{"compound": "amorphous InGaZnO_x (In/Ga/Zn molar ratio 3/2/1)", "system": "O atom (bonded to 1 In, 1 Ga and 1 Zn; 3.60 Å from the defect) at an O vacancy holding one H (charge +1; as H on metal; the missing O was bonded to 2 In and 1 Zn; nearest metals In at 1.9 Å, Zn at 2.3 Å, In at 2.6 Å, Ga at 2.9 Å and Ga at 3.3 Å)", "method": "LAK on r2SCAN geometries", "remark": "such values missed their lab check; a learned potential made the glass; includes a lasting rearrangement of the glass", "nuclear quadrupole coupling constant C_Q of ¹⁷O [MHz]": 3.55}
{"compound": "first intermediate in the aqueous cleavage of the Ga-O bond of Ga(OH)2(H2O)-OIn(OH)2(H2O) (a cluster model of an oxide of In, Ga, Zn or Sn, such as IGZO or ITO) by oxalic acid", "system": "3 further explicit waters, etchant at 1 mol/L, a path on which the metal first binds the new group; at this point: with the bond whole and a new group other than water on the metal", "method": "B3LYP-D4/C-PCM", "interatomic distance r(Ga-O) for the bond to the departing group [Å]": 2.001}
{"compound": "amorphous SiO2 with 4.1 OH per 100 Å² of surface", "system": "reaction [C4H9O3P]H* + MoCl5 → [C4H9O3P]MoCl4* + HCl at a full inhibitor layer of butylphosphonic acid (bound by BuPO3H2 + OH* → PC4H10O3* + H2O; 3.4 per nm²), surface cell area 1.45 nm²", "method": "rev-vdW-DF2//r2SCAN+rVV10", "remark": "not checked against measurements; a chelated product may be lower; one patch of a glass that a learned potential made; the slab has a lower form", "reaction energy before product desorption, relative to the separated reactants [eV]": -0.50, "ΔE, separated reactants → separated products [eV]": 0.10}
{"compound": "F atom loss from gaseous SbF2Cl to form SbFCl", "method": "PBE0-D3(BJ)//ωB97X-D3(BJ)", "remark": "not checked against measurements", "BDE at 0 K [eV]": 4.65}
{"compound": "Mo(110) with one threefold-site O atom per two top-layer Mo atoms (2×1 periodicity)", "system": "surface Mo atom (bonded to 2 O and 10 Mo, and to Cl of the adsorbate; 1.1 Å below the adsorbate-free surface's top heavy atom; one of 2 alike) beside reacted TaCl5 (split into Cl4Ta (on Mo and O) and Cl (on Mo)), at a coverage of 0.89/nm²", "method": "r2SCAN ΔSCF on r2SCAN+rVV10 geometries", "remark": "its lab check passed, but had no case like this; other products may be lower", "Mo 3d5/2 XPS peak position on a Fermi-referenced binding-energy scale calibrated with one measured line [eV]": 228.28, "molybdenum 3d5/2 core-electron binding energy shift (ΔCEBE) from the same level in the substrate [eV]": 0.39, "initial-state component of the Mo 3d5/2 binding energy shift with respect to the substrate line [eV]": 0.45, "screening component of the substrate-referenced molybdenum 3d5/2 binding-energy shift [eV]": -0.06}
{"compound": "isolated neutral O–Hf diatomic system", "system": "for the lowest-energy unrestricted determinant found", "method": "scalar-relativistic r2SCAN", "net number of unpaired spins at a separation of 0.2 Å": 0.00, "net number of unpaired spins at a separation of 0.25 Å": 0.00, "net number of unpaired spins at a separation of 0.3 Å": 0.00, "net number of unpaired spins at a separation of 0.35 Å": 0.00, "net number of unpaired spins at a separation of 0.4 Å": 2, "net number of unpaired spins at a separation of 0.45 Å": 2}
{"compound": "W substituting for Al at the (101)[010] symmetric tilt grain boundary in θ-CuAl2", "system": "4.34 solute atoms per nm²", "method": "r2SCAN + Landauer transport", "remark": "this method missed its lab check on pure metals' clean boundaries; a lower structure of the clean boundary exists; may not be converged", "segregation-induced change in GB specific resistance [fΩ m²]": 1.09, "areal resistance [fΩ m²]": 1.76, "mean probability of electron backscattering at the interface [%]": 63.3, "G/A (Landauer) [×10¹⁵ S/m²]": 0.3590}
{"compound": "gas-phase dissociative electron attachment e⁻ + HNMe2 → NHMe⁻ + CH3", "system": "parent molecule: dimethylamine", "method": "CCSD(T)//ωB97X-D3(BJ)", "remark": "not checked against measurements", "thermochemical threshold at 0 K [eV]": 2.97}
{"compound": "F_i in a-In2O3", "system": "site of a twofold-coordinated fluoride anion at charge -1, F–In distances of 2.20 and 2.31 Å, Fermi energy at the conduction band edge, with respect to ½F2", "method": "HSE06 (relaxed in HSE06)", "remark": "a learned potential made the glass; not checked against measurements; one site in one model", "charged-state formation energy (q = -1) [eV]": -2.86}
{"compound": "clean (111) surface of copper", "system": "dichlorobis(cyclopentadienyl)hafnium adsorbed, cell footprint 0.88 nm², gas pressure set to 10 Pa", "method": "transition-state theory on rev-vdW-DF2//r2SCAN+rVV10", "remark": "this method missed its lab check on desorption", "log10 θ_mol,eq (fractional, non-reactive) at 250 °C": -6.8}
{"compound": "H3PO4-assisted hydrolysis of the Si–O bond in the SiO2 cluster model Si(OH)F2-OSiH3 in aqueous solution", "system": "3 additional explicit water molecules, 1 M etchant, associative mechanism", "method": "B3LYP-D4/C-PCM", "remark": "this method missed its lab check", "rise in G at 25 °C evaluated between the same two points as the ωB97M-V barrier [kJ/mol]": 54.7}
{"compound": "diamond cubic Si", "space_group": "Fd-3m", "system": "interstitial C, charge +1, spin 1/2, about C2v symmetry, nucleus: Si with 1 C at 1.77 Å and 2 Si at 2.29 Å, 1.77 Å from the atom with the most spin", "method": "DD-PBE0 on HSE06 geometries", "remark": "the isotropic part lacks core polarization", "isotropic part of the ²⁹Si hyperfine tensor [MHz]": 28.1, "anisotropic ²⁹Si hyperfine constant b (A∥ = a + 2b) [MHz]": 0.09}